Calculated properties

o-hafnium dioxide (space group #29), Y on the Hf site, net spin 1 μB at charge 0 and 0 μB at charge -1
functional: DD-r2SCAN + one-dimensional multiphonon theory with HSE06 coupling
remark: the same atoms are lower as another defect; from an extrapolated curve; near or past the s-wave limit, so it only shows fast capture; such values missed their lab check badly, and real capture can be far faster
direct MPE hole capture cross section at room temperature (initial charge -1): 5e-13 cm²